Simulation summary

Within r²SCAN, the hcp Os(0001) / fcc Ir(111) junction (listed from the bottom up, strained by up to 0.4%, close-packed rows parallel) (remark: this method missed its lab check; an idealized interface) is found to have a W_adh, Ir on Os of 5.83 J/m2.
the Os2Al3-type Ru2Al3(110) / 4 atomic planes of hcp Ru(0001) / Os2Al3-type Ru2Al3(110) junction (bottom layer first, near-coincidence cell with 3, 15 and 3 surface unit cells, strain no more than 2.3%, twist angles between neighbouring crystals' close-packed directions θ1 = 25°, θ2 = 25°) was studied in GGA-PBEsol (remark: the same calculation in r2SCAN missed its lab check; an idealized interface), where its work of adhesion of the interface between Ru and the upper Ru2Al3 equals 4.25 J/m2.